DFT results

Q: What does r²SCAN+rVV10 give for the reaction O-AlMe(OiPr)* + O3 → O-AlMe(OCMe2-OOOH)* (oxidant's insertion; following O-H* + AlMe2(OiPr) → O-AlMe(OiPr)* + CH4; the grafted Al is bonded to one O and one OH of the surface) on α-Al2O3(0001), hydroxylated, 15.3 bridging OH groups/nm² (1.37 nm² surface cell)?
A: The net charge of the reacting C atom from Bader analysis of the transition state is 0.62 e and the net charge of the reacting H atom from Bader analysis of the transition state is 0.17 e.

Task: estimate the r²SCAN+rVV10 result for the etch step CH3F(g) → CH3 (on 1 Ru) + F (on 1 Ru) (CH3F breaking its C-F bond) on RuO2(110) at zero adsorbate coverage (1.18 nm² surface cell) (remark: r2SCAN+rVV10's magnetism here may be an artefact).
Answer: Bader charge of the reacting C atom in the activated complex 0.00 e and Bader charge of the reacting F atom in the activated complex -0.58 e